Cu$_4$LaOP in Cmcm by r2SCAN+rVV10 => total magnetic moment per atom 0.00 Bohr magnetons per atom